Computed values

rutile VO2 in P42/mnm by PBEsol -> energy of formation -2.37 eV/atom; vs experiment: formation enthalpy -713 kJ/mol (tetragonal)
ordered Si3.5Ge1.5C2 in R3m by PBE -> energy of formation 0.30 eV/atom
ordered Hg0.5Zn0.5Se0.5Te0.5 in P3m1 by PBEsol -> energy of formation -0.32 eV/atom
ordered Mg0.75Zn0.25O in P3m1 by LDA -> energy of formation -2.66 eV/atom
Ga3Al3Sb2As4 in P3m1 by PET-OMAD-S (machine-learned potential) -> energy of formation -0.26 eV/atom
bismuth monobromide in C2/m by PBE+D3+SOC (remark: doubtful: it includes the strain energy of another functional's geometry) -> energy of formation -0.73 eV/atom
Ta3HfSe5O3 in Pmm2 by MACE-MPA-0 (machine-learned potential) -> energy of formation -1.46 eV/atom
InGaSbBi in R3m by PET-OMat-S (machine-learned potential) -> energy of formation -0.01 eV/atom
Na4Mg2Se3S in Fmm2 by PBEsol -> energy of formation -1.06 eV/atom
ordered InP0.25As0.75 in Pmm2 by PBE -> energy of formation -0.23 eV/atom
WCa2N2 in C2/m by PBE -> energy of formation -0.71 eV/atom
SnCu3 in P63/mmc by PBEsol -> energy of formation -0.02 eV/atom; vs experiment: SnCu3 (phase not stated): formation enthalpy -8 kcal/mol (298 K)
4H-CdI2 in P63mc, sheet, 1 layer by r²SCAN+rVV10 (remark: doubtful: it includes the strain energy of another functional's geometry) -> energy of formation -0.90 eV/atom
FeGeSi in Ima2 by PBEsol -> energy of formation -0.26 eV/atom
alpha-lithium gallium oxide in R-3m by SevenNet-0 (machine-learned potential) -> energy of formation -2.00 eV/atom
Ni2Rh2PtRu in C2/m by PBE (remark: doubtful: it includes the strain energy of another functional's geometry) -> energy of formation 0.08 eV/atom